* CdHgZnTe3 [Imm2]: PBEsol lowest ω_opt(Γ) (< 0 if imaginary) 26.26 1/cm